First-principles data

initially bare rutile TiO2(110), after replacing 7.8 O per nm² by S, simulation cell with a 1.15 nm² cross-section parallel to the surface | r2SCAN+rVV10 (remark: sensitive to the slab's thickness) | vacuum-referenced VBM of the slab's upper half -6.37 eV | LUMO level of the upper half of the slab relative to vacuum -5.71 eV